Calculations on PdPb₂ (I4/mcm) (crystal structure from r2SCAN) with r²SCAN yield a Sharvin conductance per unit area through the (001) plane of 0.573 ×10¹⁵ S/m², a Sharvin conductance per unit area through the (100) plane of 0.627 ×10¹⁵ S/m², a Sharvin conductance per unit area through the (110) plane of 0.619 ×10¹⁵ S/m², a Sharvin conductance per unit area through the (101) plane of 0.606 ×10¹⁵ S/m² and a Sharvin conductance per unit area through the (111) plane of 0.605 ×10¹⁵ S/m².
Calculations on A15 Zr3Au (Pm-3n) (r2SCAN structure) with GGA-PBEsol yield a Sharvin conductance per unit area through the (001) plane of 0.573 ×10¹⁵ S/m², a Sharvin conductance per unit area through the (110) plane of 0.609 ×10¹⁵ S/m² and a Sharvin conductance per unit area through the (111) plane of 0.627 ×10¹⁵ S/m².
Calculations on Heusler ScNi₂In with TASK (remark: not checked against measurements) yield a Sharvin conductance per unit area through the (001) plane of 0.735 ×10¹⁵ S/m², a Sharvin conductance per unit area through the (110) plane of 0.817 ×10¹⁵ S/m², a Sharvin conductance per unit area through the (111) plane of 0.875 ×10¹⁵ S/m² and an orientation-averaged ballistic conductance per unit area of 0.814 ×10¹⁵ S/m².
Calculations on Li₂CuSn (F-43m) (crystal structure from r2SCAN) with r2SCAN with spin–orbit coupling yield a Sharvin conductance per unit area through the (001) plane of 0.657 ×10¹⁵ S/m², a Sharvin conductance per unit area through the (110) plane of 0.659 ×10¹⁵ S/m² and a Sharvin conductance per unit area through the (111) plane of 0.678 ×10¹⁵ S/m².
With HSE06, we obtain for Sc2Os5B4 (Pbam) (r2SCAN structure, axes c < a < b) (remark: its Fermi surface is small, so slight doping could change this greatly) a Sharvin conductance per unit area through the (001) plane of 0.0470 ×10¹⁵ S/m², a Sharvin conductance per unit area through the (100) plane of 0.0296 ×10¹⁵ S/m², a Sharvin conductance per unit area through the (010) plane of 0.0583 ×10¹⁵ S/m², a Sharvin conductance per unit area through the (110) plane of 0.0444 ×10¹⁵ S/m², a Sharvin conductance per unit area through the (101) plane of 0.0454 ×10¹⁵ S/m² and a Sharvin conductance per unit area through the (011) plane of 0.0490 ×10¹⁵ S/m².
Calculations on Mg3Sn (P63/mmc) (r2SCAN structure) with r2SCAN with spin–orbit coupling yield a Sharvin conductance per unit area through the (0001) plane of 0.718 ×10¹⁵ S/m², a Sharvin conductance per unit area through the (10-10) plane of 0.603 ×10¹⁵ S/m², a Sharvin conductance per unit area through the (11-20) plane of 0.611 ×10¹⁵ S/m² and a Sharvin conductance per unit area through the (10-11) plane of 0.675 ×10¹⁵ S/m².
With r²SCAN, we obtain for LiRhIn₂ (Fm-3m) (remark: not checked against measurements) a Sharvin conductance per unit area through the (001) plane of 0.804 ×10¹⁵ S/m², a Sharvin conductance per unit area through the (110) plane of 0.770 ×10¹⁵ S/m², a Sharvin conductance per unit area through the (111) plane of 0.802 ×10¹⁵ S/m² and an orientation-averaged ballistic conductance per unit area of 0.792 ×10¹⁵ S/m².
Calculations on YPdGe (Imm2) (r2SCAN-relaxed structure, a < c < b) with LAK yield a Sharvin conductance per unit area through the (001) plane of 0.211 ×10¹⁵ S/m², a Sharvin conductance per unit area through the (100) plane of 0.419 ×10¹⁵ S/m², a Sharvin conductance per unit area through the (010) plane of 0.201 ×10¹⁵ S/m², a Sharvin conductance per unit area through the (110) plane of 0.413 ×10¹⁵ S/m², a Sharvin conductance per unit area through the (101) plane of 0.380 ×10¹⁵ S/m² and a Sharvin conductance per unit area through the (011) plane of 0.214 ×10¹⁵ S/m².
With HSE06, we obtain for Li₂AgGe (R-3m) (crystal structure from r2SCAN) a Sharvin conductance per unit area through the (0001) plane of 0.171 ×10¹⁵ S/m², a Sharvin conductance per unit area through the (10-10) plane of 0.395 ×10¹⁵ S/m², a Sharvin conductance per unit area through the (11-20) plane of 0.386 ×10¹⁵ S/m² and a Sharvin conductance per unit area through the (10-11) plane of 0.394 ×10¹⁵ S/m².
With LAK, we obtain for Lu₂NiSn₆ (Cmmm) (r2SCAN-relaxed structure, a < c < b) a Sharvin conductance per unit area through the (111) plane of 0.446 ×10¹⁵ S/m².
Calculations on FeAl₆ (Cmcm) (r2SCAN-relaxed structure, b < a < c) with LAK yield a Sharvin conductance per unit area through the (001) plane of 0.364 ×10¹⁵ S/m², a Sharvin conductance per unit area through the (100) plane of 0.165 ×10¹⁵ S/m², a Sharvin conductance per unit area through the (010) plane of 0.397 ×10¹⁵ S/m², a Sharvin conductance per unit area through the (110) plane of 0.323 ×10¹⁵ S/m², a Sharvin conductance per unit area through the (101) plane of 0.281 ×10¹⁵ S/m² and a Sharvin conductance per unit area through the (011) plane of 0.397 ×10¹⁵ S/m².
With r2SCAN with spin–orbit coupling, we obtain for L10 silver antimony telluride (crystal structure from r2SCAN) (remark: without dispersion, so weakly bound layers or chains may lie too far apart; the lattice has imaginary phonons at 295 K in one or more functionals) a Sharvin conductance per unit area through the (001) plane of 0.269 ×10¹⁵ S/m², a Sharvin conductance per unit area through the (100) plane of 0.389 ×10¹⁵ S/m², a Sharvin conductance per unit area through the (110) plane of 0.346 ×10¹⁵ S/m², a Sharvin conductance per unit area through the (101) plane of 0.387 ×10¹⁵ S/m² and a Sharvin conductance per unit area through the (111) plane of 0.366 ×10¹⁵ S/m².
Calculations on LiIr₃ (Imm2) (r2SCAN-relaxed structure, a < c < b) with r²SCAN yield a Sharvin conductance per unit area through the (001) plane of 0.835 ×10¹⁵ S/m², a Sharvin conductance per unit area through the (100) plane of 1.17 ×10¹⁵ S/m², a Sharvin conductance per unit area through the (010) plane of 0.707 ×10¹⁵ S/m², a Sharvin conductance per unit area through the (110) plane of 1.15 ×10¹⁵ S/m², a Sharvin conductance per unit area through the (101) plane of 1.10 ×10¹⁵ S/m² and a Sharvin conductance per unit area through the (011) plane of 0.840 ×10¹⁵ S/m².
With r2SCAN with spin–orbit coupling, we obtain for NbRh3 (Pm-3m) (remark: not checked against measurements) a Sharvin conductance per unit area through the (001) plane of 0.804 ×10¹⁵ S/m², a Sharvin conductance per unit area through the (110) plane of 0.772 ×10¹⁵ S/m², a Sharvin conductance per unit area through the (111) plane of 0.782 ×10¹⁵ S/m² and an orientation-averaged ballistic conductance per unit area of 0.787 ×10¹⁵ S/m².
Calculations on cubic antiperovskite Ca₃AuN (crystal structure from r2SCAN) with r²SCAN yield a Sharvin conductance per unit area through the (001) plane of 0.308 ×10¹⁵ S/m², a Sharvin conductance per unit area through the (110) plane of 0.364 ×10¹⁵ S/m² and a Sharvin conductance per unit area through the (111) plane of 0.392 ×10¹⁵ S/m².
With LAK, we obtain for PdSn₄ (Ccce) (r2SCAN-optimized geometry with lattice parameters c < a < b) a Sharvin conductance per unit area through the (001) plane of 0.364 ×10¹⁵ S/m², a Sharvin conductance per unit area through the (100) plane of 0.374 ×10¹⁵ S/m², a Sharvin conductance per unit area through the (010) plane of 0.322 ×10¹⁵ S/m², a Sharvin conductance per unit area through the (110) plane of 0.375 ×10¹⁵ S/m², a Sharvin conductance per unit area through the (101) plane of 0.365 ×10¹⁵ S/m² and a Sharvin conductance per unit area through the (011) plane of 0.372 ×10¹⁵ S/m².
Calculations on ScPdSi (Pnma) (r2SCAN structure, axes b < a < c) with LAK yield a Sharvin conductance per unit area through the (111) plane of 0.507 ×10¹⁵ S/m².
With HSE06, we obtain for orthorhombic platinum silicide (remark: not checked against measurements; the lattice has imaginary phonons at 295 K in one or more functionals) a Sharvin conductance per unit area through the (001) plane of 0.396 ×10¹⁵ S/m², a Sharvin conductance per unit area through the (100) plane of 0.456 ×10¹⁵ S/m², a Sharvin conductance per unit area through the (010) plane of 0.437 ×10¹⁵ S/m², a Sharvin conductance per unit area through the (110) plane of 0.446 ×10¹⁵ S/m², a Sharvin conductance per unit area through the (101) plane of 0.455 ×10¹⁵ S/m² and a Sharvin conductance per unit area through the (011) plane of 0.440 ×10¹⁵ S/m².
With HSE06, we obtain for LiRhAl₂ (Fm-3m) (crystal structure from r2SCAN) a Sharvin conductance per unit area through the (001) plane of 0.901 ×10¹⁵ S/m², a Sharvin conductance per unit area through the (110) plane of 0.887 ×10¹⁵ S/m² and a Sharvin conductance per unit area through the (111) plane of 0.905 ×10¹⁵ S/m².
With r²SCAN, we obtain for B2 LiPd (crystal structure from r2SCAN) a Sharvin conductance per unit area through the (001) plane of 0.696 ×10¹⁵ S/m², a Sharvin conductance per unit area through the (110) plane of 0.727 ×10¹⁵ S/m² and a Sharvin conductance per unit area through the (111) plane of 0.773 ×10¹⁵ S/m².
Calculations on Au₃Cd (Pm-3m) with GGA-PBEsol (remark: not checked against measurements) yield a Sharvin conductance per unit area through the (001) plane of 0.829 ×10¹⁵ S/m², a Sharvin conductance per unit area through the (110) plane of 0.871 ×10¹⁵ S/m², a Sharvin conductance per unit area through the (111) plane of 0.840 ×10¹⁵ S/m² and an orientation-averaged ballistic conductance per unit area of 0.847 ×10¹⁵ S/m².
Calculations on YNb₆Sn₆ (P6/mmm) (crystal structure from r2SCAN) with r²SCAN yield a Sharvin conductance per unit area through the (0001) plane of 0.127 ×10¹⁵ S/m², a Sharvin conductance per unit area through the (10-10) plane of 0.167 ×10¹⁵ S/m², a Sharvin conductance per unit area through the (11-20) plane of 0.170 ×10¹⁵ S/m² and a Sharvin conductance per unit area through the (10-11) plane of 0.161 ×10¹⁵ S/m².
Calculations on ScRh3B (Pm-3m) (r2SCAN structure) with r2SCAN with spin–orbit coupling yield a Sharvin conductance per unit area through the (001) plane of 0.622 ×10¹⁵ S/m², a Sharvin conductance per unit area through the (110) plane of 0.583 ×10¹⁵ S/m² and a Sharvin conductance per unit area through the (111) plane of 0.603 ×10¹⁵ S/m².
With GGA-PBEsol, we obtain for AlB2-type zirconium diboride (crystal structure from r2SCAN) a Sharvin conductance per unit area through the (0001) plane of 0.301 ×10¹⁵ S/m², a Sharvin conductance per unit area through the (10-10) plane of 0.326 ×10¹⁵ S/m², a Sharvin conductance per unit area through the (11-20) plane of 0.328 ×10¹⁵ S/m² and a Sharvin conductance per unit area through the (10-11) plane of 0.324 ×10¹⁵ S/m².